Computed values

| formula | space group | functional | remark | electron effective mass [m_e] |
|---|---|---|---|---|
| RaGa2H6 | #160 | HSE | - | 0.63 |
| Rb2SeO2F4 | I4/mmm | r²SCAN+D3(BJ) | - | 1.01 |
| Sr2AlAsO6 | #225 | r²SCAN | - | 0.30 |
| Zn3Ga3SbAs2S3 | #8 | r²SCAN | - | 0.15 |
| SrP2O6 (strontium metaphosphate) | #12 | GGA-PBEsol | - | 0.48 |
| CsAuH2 | R-3m | GGA-PBEsol | doubtful: it relaxed to a cell whose proportions differ from the given one's by over 8% | 0.55 |
| Mo4TeSSe6 | #8 | r²SCAN+rVV10 | - | 0.75 |
| Mg2Cd2SeS3 | #44 | r²SCAN | doubtful | 0.32 |